DFT results

Task: estimate the HISS result for an Al vacancy near the interface of pseudomorphic Al0.25Ga0.75N on GaN(0001) (6.1 Å into the Al0.25Ga0.75N from interface 2, the N face, (000-1), of GaN against Al0.25Ga0.75N, at a site bonded to 4 N) (remark: one site in one model; the same calculation in HSE06 missed its lab check).
Answer: ε(0/-1) − E_VBM, GaN 1.61 eV and ε(-1/-2) − E_VBM, GaN 2.16 eV

Q: What does DFT-HSE06 give for a V_N–O complex near the Al2SiO5/GaN(0001) interface (1.5 Å inside GaN from interface 1, Al2SiO5/GaN on the (0001) Ga face) (remark: one site in one model; one charge is only metastable; this method missed its lab check)?
A: The ε(+1/0) − E_VBM, GaN is 3.70 eV, the ε(+1/-1) − E_VBM, GaN is 3.58 eV and the ε(0/-1) − E_VBM, GaN is 3.47 eV.

Task: estimate the HISS result for V_N near the HfO2/GaN(0001) interface (0.9 Å into GaN from interface 2, N-polarity (000-1) face of GaN touching HfO2, 3 bonds to Ga and 1 to Hf) (remark: one site in one model; the defect moves or rebonds away from this site; includes a wider rearrangement of the stack; the same calculation in HSE06 missed its lab check).
Answer: ε(+3/-1) − E_VBM, GaN 3.34 eV

Task: estimate the DFT-r2SCAN result for N substituting for O near the SiO2/GaN interfaces on both polar faces (1.2 Å inside the a-SiO2 layer, measured from interface 2 with the N-face (000-1) of GaN, site bonded to 2 Si atoms) (remark: one site in one model; includes a wider rearrangement of the stack; not converged with the cell's size; the same calculation in HSE06 missed its lab check).
Answer: ε(+2/+1) − E_VBM, GaN 0.01 eV and ε(+1/-1) − E_VBM, GaN 1.50 eV

Task: estimate the HISS result for a Ga dangling bond with N_3 back-bonding and an added F, near the Si3N4-on-GaN(1-100) interface (0.6 Å deep in GaN, measured from interface 1) (remark: one site in one model; a metastable level in HSE06; a lower structure may be missing; the passivant also bonds to other atoms; involves a charge at which the stack's own anions bond to each other; the carrier is trapped on other atoms nearby; the same calculation in HSE06 missed its lab check).
Answer: ε(+2/+1) − E_VBM, GaN 0.82 eV

Task: estimate the HISS result for a V_O–H complex near the Al2O3/GaN(0001) interface (2.7 Å into amorphous Al2O3 from interface 1 (Ga face, (0001), of GaN)) (remark: one site in one model; a metastable level in HSE06; includes a wider rearrangement of the stack; the same calculation in HSE06 missed its lab check).
Answer: ε(0/-1) − E_VBM, GaN 3.11 eV

Task: estimate the HISS result for an N vacancy near the interface of Al0.5Ga0.5N strained in-plane to the GaN(0001) lattice (3.5 Å from interface 1 into the Al0.5Ga0.5N facing the Ga-polar (0001) face of GaN, bonded to 2 Al plus 2 Ga) (remark: one site in one model; the same calculation in HSE06 missed its lab check).
Answer: ε(+3/+1) − E_VBM, GaN 1.08 eV and ε(+1/0) − E_VBM, GaN 3.83 eV